First-principles data

## Mn at the Ir/TiN coincidence phase boundary with (111) planes facing each other and N-terminated TiN, 1 solute per 1.02 nm², 16:13 surface unit cell match, twist angle 13.9°, TiN strain 0.8% and 0.8%
PBEsol results
remark: the same calculation in r2SCAN missed its lab check; an idealized interface, with no sites tried inside the TiN
free-surface minus interface segregation energy per solute atom (Rice-Wang, negative = embrittling), with the solute on the TiN fracture surface: 0.65 eV

## Zr_Hf at the (011) twin boundary in monoclinic HfO2, q = 0, 1 solute atom per 1.13 nm²
HSE06 results
remark: not checked against measurements; the cut leaves faces that lie above the crystal's plain ones
Rice-Wang change in work of separation per solute atom, solute at its most stable site on either fracture surface (negative if embrittling): -0.11 eV

## pristine β-Ga2O3(010), surface Ga atom (bonded to 3 O, and to F of the adsorbate; 0.1 Å above the adsorbate-free surface's top heavy atom) beside reacted WF6 (split into F5W (on Ga and O) and F (on Ga)), coverage 0.73 × 10¹⁴ cm⁻²
r²SCAN on r²SCAN+rVV10 geometries results
remark: the surface is metastable, as it has a lower form; other products may be lower
ground-state Bader charge of Ga: 1.92 e
Ga Bader charge (core-hole state, incl. hole charge): 2.33 e

## V_O near the Al2O3/GaAs(001) interface (Ga-terminated GaAs), 0.1 Å into the amorphous Al2O3 from interface 2, the lower cation-terminated (001) face of GaAs against Al2O3, at a site bonded to 1 Al + 2 Ga
TASK results
remark: one site in one model; the same calculation in HSE06 missed its lab check
effective electron correlation energy, U_eff, of the defect in charge state 0: 1.79 eV
effective electron correlation energy, U_eff, of the defect in charge state -1: 0.37 eV

## pristine (001) facet of m-ZrO2, Si atom (in C3H9Si; bonded to 3 C, and to O of the surface) of reacted SiMe3Cl (split into C3H9Si (on O) and Cl (on Zr)), coverage 0.93 × 10¹⁴ cm⁻²
r²SCAN+rVV10 results
remark: the surface is metastable, as it has a lower form; other products may be lower
smallest bonded Si–C distance: 1.86 Å
Si-C bond length (max): 1.87 Å
bond length between adsorbate Si and surface O: 1.69 Å
z − z(top heavy atom of the adsorbate-free surface): 1.8 Å

## hydroxylated α-cristobalite SiO2(101) (single silanols, 4.9 OH/nm²), reaction Mg-O-H* + Ti(OMe)4 → Mg-O-Ti(OMe)3* + MeOH (next cycle's ligand exchange; following O-H* + MgCp2 → O-Mg(C5H5)* + CpH and then O-Mg(C5H5)* + H2O → O-Mg(OH)* + CpH; the grafted Mg is bonded to two O and one OH of the surface), cell area 1.63 nm²
transition-state theory on r²SCAN+rVV10 results
remark: this method missed its lab check on barriers; the products lie above the transition state; the starting surface has a lower form
log10 of the rate constant (s⁻¹) for reaction from the adsorbed state at 100 °C: 2.9
log10 of the rate constant (s⁻¹) for reaction from the adsorbed state at 200 °C: 5.0
log10 of the rate constant (s⁻¹) for reaction from the adsorbed state at 300 °C: 6.3
log10 of the rate constant (s⁻¹) for reaction from the adsorbed state at 400 °C: 7.2

## amorphous Al2O3 with 7.2 F per nm², O atom (bonded to C and Al, and to Al of the surface) of intact adsorbed AlMe2(OiPr), coverage 0.90 per nm²
PBEsol ΔSCF on r²SCAN+rVV10 geometries results
remark: not checked against measurements; one small patch, and a learned potential made the glass; the surface is metastable, as it has a lower form; a bond of the surface opens
ΔBE(O 1s) vs. O bonded to C and Al in AlMe2(OiPr)(g): 1.53 eV

## NbN [#187], In_N
RPBE on r²SCAN geometries results
remark: not checked against measurements
solution energy of In relative to bulk In and N2: 11.57 eV

## bismuth interstitial in hydrogenated silicon nitride glass (SiN:H), 20 at.% hydrogen, charge state q = 0, arithmetic mean over cells
r²SCAN results
remark: the glass is a bond-switching model
Bader atomic charge of Bi at the migration starting point: 0.21 e
N↑ − N↓ in the initial state of migration: 1.5 μ_B
closest-atom distance from Bi at the starting site for migration: 2.29 Å
E_strain of the glass (initial state of migration): 2.63 eV

## amorphous Ga-Zn oxide (Ga:Zn = 5:1), Ga atom (bonded to 4 O; 3.92 Å from the defect) at interstitial H (charge -1; as a hydroxyl; nearest metals Ga at 2.2 Å, Zn at 2.5 Å, Ga at 2.5 Å, Ga at 2.7 Å and Ga at 3.1 Å)
r²SCAN results
remark: such values missed their lab check; a learned potential made the glass; metals trap two of the electrons; includes a lasting rearrangement of the glass
C_Q(⁷¹Ga): -16.7 MHz
η_Q: 0.84

## amorphous multicomponent oxide with In, Ga and Zn cations in a mole ratio of 4:1:1, O atom (neighbours In at 2.09 Å (which has 4 O), In at 2.14 Å (5 O), In at 2.19 Å (5 O), In at 2.29 Å (6 O); 2.28 Å from the defect) at an O vacancy (charge +2; the missing O was bonded to 4 In; nearest metals In at 2.2 Å, In at 2.4 Å, In at 2.5 Å, In at 2.7 Å and In at 3.6 Å)
HSE06 on r²SCAN geometries results
remark: such values missed their lab check; a learned potential made the glass; the sign means little, as η is near 1
¹⁷O NMR quadrupolar coupling parameter C_Q: 2.18 MHz
η_Q: 0.99

## an O vacancy near the interface of Al2O3 on In-terminated InAs(001), 1.1 Å into the amorphous Al2O3 from interface 2, the lower cation-terminated (001) face of InAs against Al2O3, at a site bonded to 2 Al + 1 In
TASK results
remark: one site in one model; one charge is only metastable; not converged with the cell's size; a lower structure may be missing; the same calculation in HSE06 missed its lab check
+2/+1 CTL relative to the InAs VBM: 1.05 eV
+2/0 CTL relative to the InAs VBM: 0.74 eV

## amorphous multicomponent oxide with In, Ga and Zn cations in a mole ratio of 1:3:6, O atom (bonded to 2 Ga and 1 Zn; 3.14 Å from the defect) at interstitial H (charge +1; as a hydroxyl; nearest metals Ga at 2.4 Å, Ga at 2.5 Å, Zn at 2.8 Å, In at 3.4 Å and Zn at 3.5 Å)
r²SCAN results
remark: not checked against measurements; a learned potential made the glass; without the cell's charged background, about 0.2 eV higher per unit of positive charge; with the core hole its sign may differ
O 1s BE shift (initial state only) vs. mean O BE of the defect-free film: 0.03 eV
initial-state O 1s core-level binding energy shift relative to the same atom in the defect-free structure: 0.20 eV

## B adatom on a freestanding 2H-MoTe2 monolayer
HSE06 results
highest stable charge state: 1 e
lower end of the range of stable charges: -1 e

## amorphous Ga-Zn-O with Ga:Zn = 1:2, mean spectrum of 8 random O atoms, non-defective cell, melt-quench realization 3, spectrum broadened by 1 eV, photon energies calibrated using the experimental ZnO peak
r²SCAN with half a core hole results
remark: not checked against measurements; a learned potential made the glass
O K-edge XAS cross section at the maximum of the sole peak: 1.22 Mb

## Si3Ge (P-4m2) with Bi on 1.04% of the Si sites (3.8×10²⁰ cm⁻³), ordered alloy, periodic array of neutral dopants, site beside 2 Si and 2 Ge, at the undoped r2SCAN lattice, site symmetry mm2, no spin-orbit coupling
r²SCAN results
remark: not checked against measurements; another form is close in energy, and other methods may prefer it
electron–dopant scattering potential (rms matrix element × cell volume) for states 0.57 Å⁻¹ apart and 0.21 eV from the band edge: 46 eV Å³

## amorphous InGaZnO4 of low density (5.53 g/cm³), O atom (neighbours Ga at 1.81 Å (which has 4 O), Zn at 1.88 Å (4 O), Zn at 1.95 Å (4 O)), defect-free, quenched sample 6, 1 eV broadening, energy scale calibrated to ZnO's measured peak
r²SCAN with a full core hole results
remark: such values missed their lab check; a learned potential made the glass
O K-edge absorption threshold (taken at a cross-section of 0.25 Mb): 532.28 eV
centroid energy of the O K-edge absorption spectrum between 528 and 548 eV: 538.56 eV
energy of the sole O K-edge XANES peak: 535.8 eV

## W(110)/w-Al0.67Sc0.33N(0001)/W(110) capacitor in short circuit, 8 cation planes thick, ordered alloy with zigzag chains of the rarer cation, bcc W strained to fit the film, abrupt single-domain model, with 1 N added for each outermost cation at its top interface, polarized away from the top interface
RPBE on r²SCAN+rVV10 geometries results
remark: not checked against measurements; an electrode reconstructed
out-of-plane electric field in the film (negative when opposite to the polarization): -5.7 MV/cm

## bond scission in CH2OH* yielding CHOH* + H* on Si-terminated HfSi(210) (axes chosen so that b < c < a)
harmonic transition-state theory on RPBE//rev-vdW-DF2 results
log₁₀ of the forward rate constant k_f (s⁻¹) at 200 °C: 3.8
log₁₀ of the forward rate constant k_f (s⁻¹) at 300 °C: 5.4
log₁₀ of the forward rate constant k_f (s⁻¹) at 400 °C: 6.6
log10 of the site-normalized backward rate constant in s⁻¹ at unit coverages, 300 °C: 6.2

## Zn substituting for Ni at the Σ3 (111)[1-10] symmetric tilt grain boundary in CsCl-type NiAl, solute concentration per unit boundary area: 7.04 nm⁻²
r²SCAN results
shortest Zn–Ni interatomic distance: 2.36 Å
shortest Zn–Al interatomic distance: 2.56 Å
Bader-analysis charge state of the zinc solute (negative = electrons gained): -0.77 e
expansion normal to the boundary relative to the clean boundary: 0.28 Å

## Os [#194], Pt diffusion by exchange with a vacancy, on the Os sublattice, in a pair with one Os vacancy
RPBE on r²SCAN geometries results
remark: the same calculation in r2SCAN missed its lab check on differences between solutes
intrinsic diffusion activation energy (equilibrium vacancies): 5.69 eV
Q at fixed vacancy concentration: 2.62 eV

## amorphous multicomponent oxide with In, Ga and Zn cations in a mole ratio of 2:1:2, O atom (neighbours Ga at 1.81 Å (which has 4 O), Zn at 2.01 Å (3 O), In at 2.43 Å (6 O), In at 2.51 Å (6 O); 3.15 Å from the defect) at an O vacancy (charge 0; the missing O was bonded to 3 In and 1 Zn; nearest metals In at 1.7 Å, Zn at 1.8 Å, In at 2.1 Å, In at 2.6 Å and Zn at 3.5 Å), spectral broadening 1 eV, measured ZnO peak used as the energy calibration standard
r²SCAN with a full core hole results
remark: not checked against measurements; a learned potential made the glass
O K-edge absorption cross section at the 1st of 2 peaks: 1.06 Mb
O K-edge XAS peak cross-section (peak 2 of 2): 0.67 Mb

## interstitial oxygen close to the interface of amorphous Al2O3 with the (001) face of In2O3 in the bixbyite structure, 0.4 Å into the amorphous Al2O3 from interface 2, bonded to 2 Al + 1 In at charge +2, bonded to 4 Al at charge -2, Fermi level at the VBM of bixbyite In2O3, against O2 molecules
r²SCAN results
remark: one site in one model; its depth differs with its charge; not checked against measurements
formation energy of the -2 charge state: 4.34 eV

## transfer of one hydrogen atom from Co(CH2CHCH2)(CO)3* to the surface, leaving Co(CH2CHCH)(CO)3*, on CoSi(100) (Co/Si-terminated, 3.8 preadsorbed CO/nm²), supercell area of 1.56 nm²
RPBE//rev-vdW-DF2 results
E_TS − E_IS, with the adsorbed reactant as initial state: 1.21 eV
transition-state energy relative to the separately adsorbed products: 1.53 eV
saddle-point energy with respect to the gaseous reactant: 1.25 eV

## 4H-SiC(0001):OH, with a 1:1 ratio of OH to top-layer Si atoms, ordered monolayer of the silanetriol C6H3F5O3Si (O-H* + R-Si(OH)3 → O-Si(OH)2R* + H2O, R = pentafluorophenyl), 3.05 molecules per square nanometre, with 1 in the computational cell
r²SCAN+rVV10 on rev-vdW-DF2 geometries results
remark: this kind of calculation missed its lab check; on the hexagonally stacked one of this polytype's two terraces; such changes were mostly too negative; the silanes aren't cross-linked; the uncoated slab has two close forms, which differ in work function
change in work function after coating, taken as the vacuum-level step with band bending neglected: 0.82 eV

## (CH3)2NNH2 adsorbed on ethylbenzene-precovered Mo(110) (1.7 PhEt/nm²), 1.75 nm² cell, PhEt: ethylbenzene
RPBE//rev-vdW-DF2 results
remark: the same calculation in rev-vdW-DF2 missed its lab check on clean surfaces; the search may have missed a lower arrangement of the layer; the clean surface's cell may differ in width
shift in adsorption energy vs. the clean surface (positive if weaker): 0.74 eV

## Ti3SiC2 [P63/mmc], In on Ti's site, the lowest of the inequivalent sites
PBEsol on r²SCAN geometries results
remark: not checked against measurements
heat of solution of indium (references: bulk In and bulk Ti): 4.54 eV

## W at the Σ7 (321)[-111] symmetric tilt grain boundary in fcc Cu, substituting for Cu, 1.05 solute atoms per nm²
PBEsol + Landauer transport results
remark: the same calculation in r2SCAN missed its lab check on pure metals' clean boundaries; may not be converged
RA_doped − RA_clean: 0.247 fΩ m²
ASR (area-specific resistance): 0.403 fΩ m²
mean electron reflectance: 31.6 %
ballistic Landauer conductance per unit area: 0.7843 ×10¹⁵ S/m²

## amorphous In-Zn-O with In:Zn = 5:1, O atom (bonded to 4 In; 3.72 Å from the defect) at an O vacancy (charge 0; the missing O was bonded to 3 In and 1 Zn; nearest metals In at 2.0 Å, In at 2.2 Å, In at 2.5 Å, Zn at 3.3 Å and In at 3.5 Å)
r²SCAN results
remark: such values missed their lab check; a learned potential made the glass; it may ionize in a larger cell
¹⁷O NMR quadrupolar coupling parameter C_Q: -2.30 MHz
η_Q: 0.60

## MoS2, recoiling Mo atom, 2H polytype, bonded to 6 S, 150-atom cell at 0 K, at r2SCAN+rVV10's lattice, kicked about 3° off [-1010], 38° from pointing at a bonded neighbour, on a line that passes 1.5 Å from the S atom 1.9 Å ahead, one trajectory after a recoil of 42.8 eV
HSE06 on r²SCAN geometries results
remark: not checked against measurements
max. PE over trajectory frames (perfect lattice taken as zero): 35.25 eV

## an α-In2Se3-type monolayer of Ga2S2Se (S-Ga-Se-Ga-S from the bottom), in a form with sixfold metals and the middle anion off-centre, on the polar form's lattice
PBEsol results
remark: not checked against measurements
ΔE_tot w.r.t. the polar polymorph: 67.91 meV per 5-atom cell

## diffusion of the pair of substitutional Al and a vacancy on Ti sites along the Σ5 (001) twist grain boundary in rock-salt TiN
PBEsol results
remark: not checked against measurements
defect segregation energy, E_seg, from the TiN bulk to the boundary (negative for attraction): -1.22 eV